DFT results

Task: estimate the r²SCAN + Boltzmann transport result for Pd3Be (Cmcm) (remark: this method missed its lab check).
Answer: electron-phonon resistivity at 673 K along [100] 8.95 micro-ohm cm, ρph along the b axis at 673 K 13.4 micro-ohm cm, ρc(673 K), phonon-limited 18.3 micro-ohm cm and phonon-limited electrical resistivity at 673 K, averaged over directions 12.4 micro-ohm cm